{"compound": "YCuBi₂", "space_group": "P4/nmm", "method": "r2SCAN+rVV10", "field gradient Vzz (Y) [×10²¹ V/m²]": -1.43, "field gradient's asymmetry (Y)": 0.00}
{"compound": "Cs₄IrO₄", "space_group": "C2/m", "method": "r²SCAN", "field gradient Vzz (O) [×10²¹ V/m²]": -6.94, "field gradient's asymmetry (O)": 0.09, "quadrupole coupling size (O) [MHz]": 4.29, "highest NQR line (O) [MHz]": 1.29}
{"compound": "Na2CaLaF8", "space_group": "Pmmm", "method": "r²SCAN", "field gradient Vzz (Na) [×10²¹ V/m²]": 0.22, "field gradient's asymmetry (Na)": 0.63, "quadrupole coupling size (Na) [MHz]": 0.562, "highest NQR line (Na) [MHz]": 0.299, "field gradient Vzz (Ca) [×10²¹ V/m²]": 1.22, "field gradient's asymmetry (Ca)": 0.35}
{"compound": "MgV₂O₅", "space_group": "Cmcm", "method": "r2SCAN+U", "field gradient Vzz (Mg) [×10²¹ V/m²]": -0.78, "field gradient's asymmetry (Mg)": 0.82, "quadrupole coupling size (Mg) [MHz]": 3.77, "highest NQR line (Mg) [MHz]": 1.03, "field gradient Vzz (V) [×10²¹ V/m²]": 7.87, "field gradient's asymmetry (V)": 0.05}
{"compound": "Ti₂WRh₉", "space_group": "R3m", "method": "r²SCAN", "field gradient Vzz (W) [×10²¹ V/m²]": -5.06, "field gradient's asymmetry (W)": 0.00}
{"compound": "Rb₂Sn₂O₃", "space_group": "R-3m", "method": "r²SCAN", "field gradient Vzz (Sn) [×10²¹ V/m²]": -20.9, "field gradient's asymmetry (Sn)": 0.00, "field gradient Vzz (O) [×10²¹ V/m²]": 9.52, "field gradient's asymmetry (O)": 0.09, "quadrupole coupling size (O) [MHz]": 5.89, "highest NQR line (O) [MHz]": 1.77}
{"compound": "Na₅InCl₈", "space_group": "Cmmm", "method": "r2SCAN+rVV10", "field gradient Vzz (In) [×10²¹ V/m²]": 3.83, "field gradient's asymmetry (In)": 0.06, "quadrupole coupling size (In) [MHz]": 71.5, "highest NQR line (In) [MHz]": 11.9}
{"compound": "Y₃InAl", "space_group": "Cmcm", "method": "r²SCAN", "field gradient Vzz (In) [×10²¹ V/m²]": -10.2, "field gradient's asymmetry (In)": 0.01, "quadrupole coupling size (In) [MHz]": 190, "highest NQR line (In) [MHz]": 31.6, "field gradient Vzz (Al) [×10²¹ V/m²]": -2.19, "field gradient's asymmetry (Al)": 0.01}
{"compound": "Co₃Ni₂Rh₂", "space_group": "C2/m", "method": "r²SCAN", "field gradient Vzz (Ni) [×10²¹ V/m²]": -1.02, "field gradient's asymmetry (Ni)": 0.59, "quadrupole coupling size (Ni) [MHz]": 4.00, "highest NQR line (Ni) [MHz]": 2.11, "field gradient Vzz (Rh) [×10²¹ V/m²]": 1.69, "field gradient's asymmetry (Rh)": 0.00}
{"compound": "PrCuIn", "space_group": "P-62m", "method": "r²SCAN", "field gradient Vzz (In) [×10²¹ V/m²]": 5.98, "field gradient's asymmetry (In)": 0.48, "quadrupole coupling size (In) [MHz]": 112, "highest NQR line (In) [MHz]": 18.2}
{"compound": "Ca₂FeTeO₆", "space_group": "P-1", "method": "r2SCAN+U", "field gradient Vzz (Te) [×10²¹ V/m²]": 5.52, "field gradient's asymmetry (Te)": 0.28}
{"compound": "Ag2Au5Zn", "space_group": "I4/mmm", "method": "r²SCAN", "field gradient Vzz (Ag) [×10²¹ V/m²]": -2.07, "field gradient's asymmetry (Ag)": 0.00, "field gradient Vzz (Zn) [×10²¹ V/m²]": -0.36, "field gradient's asymmetry (Zn)": 0.00, "quadrupole coupling size (Zn) [MHz]": 1.07, "highest NQR line (Zn) [MHz]": 0.322}
{"compound": "Cs₃Au₃Bi₂", "space_group": "R-3m", "method": "r2SCAN+rVV10", "field gradient Vzz (Bi) [×10²¹ V/m²]": 6.70, "field gradient's asymmetry (Bi)": 0.00, "quadrupole coupling size (Bi) [MHz]": 68.4, "highest NQR line (Bi) [MHz]": 11.4}
{"compound": "CrCoRu₂", "space_group": "P4/mmm", "method": "r²SCAN", "field gradient Vzz (Cr) [×10²¹ V/m²]": -0.08, "field gradient's asymmetry (Cr)": 0.00, "quadrupole coupling size (Cr) [MHz]": 0.303, "highest NQR line (Cr) [MHz]": 0.152, "field gradient Vzz (Co) [×10²¹ V/m²]": 2.41, "field gradient's asymmetry (Co)": 0.00}
{"compound": "CsInP2Se7", "space_group": "C2", "method": "r2SCAN+rVV10", "field gradient Vzz (Cs) [×10²¹ V/m²]": 5.86, "field gradient's asymmetry (Cs)": 0.64, "quadrupole coupling size (Cs) [MHz]": 0.486, "highest NQR line (Cs) [MHz]": 0.100, "field gradient Vzz (In) [×10²¹ V/m²]": -2.30, "field gradient's asymmetry (In)": 0.95}
{"compound": "Li₄CdGe₂S₇", "space_group": "Cc", "method": "r²SCAN", "field gradient Vzz (Cd) [×10²¹ V/m²]": 3.09, "field gradient's asymmetry (Cd)": 0.36}
{"compound": "Ca₂In₄Bi₃", "space_group": "C2/m", "method": "r2SCAN+rVV10", "field gradient Vzz (Ca) [×10²¹ V/m²]": -0.80, "field gradient's asymmetry (Ca)": 0.08, "quadrupole coupling size (Ca) [MHz]": 0.784, "highest NQR line (Ca) [MHz]": 0.168}
{"compound": "Y₃AgAl₂", "space_group": "P4/mmm", "method": "r²SCAN", "field gradient Vzz (Al) [×10²¹ V/m²]": -1.41, "field gradient's asymmetry (Al)": 0.00, "quadrupole coupling size (Al) [MHz]": 4.99, "highest NQR line (Al) [MHz]": 1.50}
{"compound": "Ag₂Au₉Ga", "space_group": "P4/mmm", "method": "r²SCAN", "field gradient Vzz (Ga) [×10²¹ V/m²]": -0.49, "field gradient's asymmetry (Ga)": 0.00, "quadrupole coupling size (Ga) [MHz]": 2.04, "highest NQR line (Ga) [MHz]": 1.02}
{"compound": "SrTi₂Ir₂", "space_group": "I4/mmm", "method": "r²SCAN", "field gradient Vzz (Sr) [×10²¹ V/m²]": 3.20, "field gradient's asymmetry (Sr)": 0.00, "quadrupole coupling size (Sr) [MHz]": 23.6, "highest NQR line (Sr) [MHz]": 3.94, "field gradient Vzz (Ti) [×10²¹ V/m²]": 4.11, "field gradient's asymmetry (Ti)": 0.00}
{"compound": "CaCuSb", "space_group": "P6₃/mmc", "method": "r²SCAN", "field gradient Vzz (Ca) [×10²¹ V/m²]": -0.15, "field gradient's asymmetry (Ca)": 0.00, "quadrupole coupling size (Ca) [MHz]": 0.148, "highest NQR line (Ca) [MHz]": 0.032, "field gradient Vzz (Cu) [×10²¹ V/m²]": 7.25, "field gradient's asymmetry (Cu)": 0.00}
{"compound": "ZrNi₈Zn₃", "space_group": "P3m1", "method": "r²SCAN", "field gradient Vzz (Zr) [×10²¹ V/m²]": -1.94, "field gradient's asymmetry (Zr)": 0.00, "quadrupole coupling size (Zr) [MHz]": 8.27, "highest NQR line (Zr) [MHz]": 2.48}
{"compound": "SrPtCuIn₅", "space_group": "Imm2", "method": "r²SCAN", "field gradient Vzz (Sr) [×10²¹ V/m²]": 4.95, "field gradient's asymmetry (Sr)": 0.06, "quadrupole coupling size (Sr) [MHz]": 36.5, "highest NQR line (Sr) [MHz]": 6.08, "field gradient Vzz (Cu) [×10²¹ V/m²]": 1.14, "field gradient's asymmetry (Cu)": 0.51}
{"compound": "BaInTe2", "space_group": "P21/c", "method": "r2SCAN+rVV10", "field gradient Vzz (Ba) [×10²¹ V/m²]": -2.86, "field gradient's asymmetry (Ba)": 0.72, "quadrupole coupling size (Ba) [MHz]": 16.3, "highest NQR line (Ba) [MHz]": 8.85, "field gradient Vzz (In) [×10²¹ V/m²]": -7.06, "field gradient's asymmetry (In)": 0.57}